Calculated properties

crystal; case; functional; remark; initial-state O 1s binding energy relative to the average for oxygen in the defect-free film [eV]; O 1s binding energy shift without final-state effects, relative to the same atom in the absence of the defect [eV]
amorphous In-Ga-Zn oxide (In:Ga:Zn = 2:3:1); "O atom (bonded to 2 In and 2 Ga; 3.58 Å from the defect) at an O vacancy (charge +2; the missing O was bonded to 2 In and 2 Ga; nearest metals Ga at 2.1 Å, In at 2.3 Å, Ga at 2.4 Å, In at 2.7 Å and Ga at 3.3 Å)"; r²SCAN; "not checked against measurements; a learned potential made the glass; without the cell's charged background, about 0.2 eV higher per unit of positive charge; with the core hole its sign may differ"; 0.70; 0.24
amorphous ternary oxide containing gallium and zinc in a mole ratio of 1 to 5; "O atom (bonded to 3 Ga; 2.74 Å from the defect) at an O vacancy holding two H (charge 0; as two H on metals; the missing O was bonded to 2 Ga and 1 Zn; nearest metals Ga at 1.8 Å, Zn at 2.0 Å, Ga at 2.8 Å, Zn at 3.2 Å and Zn at 3.3 Å)"; r²SCAN; "not checked against measurements; a learned potential made the glass; includes a lasting rearrangement of the glass; with the core hole its sign may differ"; 0.55; 0.22
amorphous In-Ga oxide (In:Ga = 1:2); "O atom (bonded to 3 In; to 4 In without the defect; 3.12 Å from the defect) at interstitial H (charge -1; as a hydroxyl; nearest metals Ga at 2.5 Å, In at 2.7 Å, Ga at 3.1 Å, In at 3.2 Å and Ga at 3.2 Å)"; r²SCAN; "not checked against measurements; a learned potential made the glass; the structure isn't a minimum in HSE06; metals trap two of the electrons, and in HSE06 such forms are almost never as stable as charge +1; includes a lasting rearrangement of the glass; without the cell's charged background, about 0.2 eV higher per unit of positive charge; with the core hole its sign may differ"; -0.24; -0.61
In-Ga-Zn oxide (amorphous, 1:3:6 metal atomic ratio); "O atom (bonded to 1 Ga and 2 Zn; 3.46 Å from the defect) at an O vacancy holding two H (charge 0; as two H on metals; the missing O was bonded to 4 Zn; nearest metals Zn at 1.8 Å, Zn at 2.1 Å, Zn at 2.4 Å, Zn at 2.8 Å and Ga at 3.4 Å)"; r²SCAN; "not checked against measurements; a learned potential made the glass; with the core hole its sign may differ"; 0.20; 0.05
In-Ga-Zn oxide (amorphous, 1:2:1 metal atomic ratio); "O atom (bonded to 2 In and 1 Ga; 3.70 Å from the defect) at interstitial H (charge -1; as H on metal; nearest metals Zn at 1.6 Å, Ga at 1.8 Å, Ga at 2.6 Å, Ga at 3.2 Å and In at 3.2 Å)"; r²SCAN; "not checked against measurements; a learned potential made the glass; usually not the lowest form at this charge; includes a lasting rearrangement of the glass; without the cell's charged background, about 0.2 eV higher per unit of positive charge; with the core hole its sign may differ"; -0.80; -0.63
amorphous ternary oxide containing indium and zinc in a mole ratio of 1 to 5; "O atom (bonded to 4 Zn; 3.54 Å from the defect) at an O vacancy holding one H (charge +1; as H on metal; the missing O was bonded to 1 In and 3 Zn; nearest metals Zn at 2.1 Å, Zn at 2.2 Å, Zn at 2.4 Å, In at 2.4 Å and Zn at 3.1 Å)"; r²SCAN; "not checked against measurements; a learned potential made the glass; without the cell's charged background, about 0.2 eV higher per unit of positive charge; with the core hole its sign may differ"; -0.07; -0.13
amorphous ternary oxide containing indium and gallium in a mole ratio of 1 to 5; "O atom (bonded to 1 In and 2 Ga; 2.42 Å from the defect) at an O vacancy holding one H (charge -1; as H on metal; the missing O was bonded to 1 In and 2 Ga; nearest metals Ga at 1.7 Å, In at 1.9 Å, Ga at 2.1 Å, Ga at 3.1 Å and Ga at 3.6 Å)"; r²SCAN; "not checked against measurements; a learned potential made the glass; metals trap two of the electrons, and in HSE06 such forms are almost never as stable as charge +1; without the cell's charged background, about 0.2 eV higher per unit of positive charge; with the core hole its sign may differ"; -0.13; -0.12
amorphous Ga2O3; "O atom (bonded to 4 Ga; 3.78 Å from the defect) at an O vacancy holding one H (charge -1; as H on metal; the missing O was bonded to 3 Ga; nearest metals Ga at 1.9 Å, Ga at 2.0 Å, Ga at 2.2 Å, Ga at 3.0 Å and Ga at 3.2 Å)"; r²SCAN; "not checked against measurements; a learned potential made the glass; metals trap two of the electrons; without the cell's charged background, about 0.2 eV higher per unit of positive charge; with the core hole its sign may differ"; 0.17; -0.04